Simulation summary

cubic beryllium selenide (110)/orthorhombic lanthanum yttrium oxide (001) by r2SCAN+rVV10 => separation work 1.61 J/m^2, shortest distance across the interface 1.56 Å, interface dipole 3.41 eV
TiN(001) on Sr-ended SrHfO3(101) (orthorhombic perovskite structure) by r2SCAN+rVV10 => metal–substrate distance 2.31 Å